DFT-PBEsol gives the (11-20) surface plane of GaBN2 in R3m (8.6 Å thick) a γ_surf of 0.92 J/m2. HSE06@PBE gives a 2D slab of BAs (boron arsenide) in P-6m2 (1L) an E_vac − E_CBM of 3.93 eV. rSCAN gives a neutral gold-on-indium antisite defect in AuIn2Sb2 in P-1 (pure-element reservoirs, 30-atom supercell) (remark: doubtful: it includes the strain energy of another functional's geometry) a formation energy E_f of 0.10 eV. DFT-PBE predicts that the (001) surface plane of iron pyrite (FeS2) (7.9 Å thick) (remark: doubtful) has a theoretical VBM–CBM gap of 0.53 eV.